Calculated properties

| compound | symmetry | case | theory | distance from the I atom to its nearest neighbour, Al (charge 0) [Å] | displacement of the I atom from the lattice site (charge 0) [Å] |
|---|---|---|---|---|---|
| CuAu-ordered GaAlAs2 | P-4m2 | I on As's site, an ordered alloy | DD-RSH-CAM | 2.73 | 0.14 |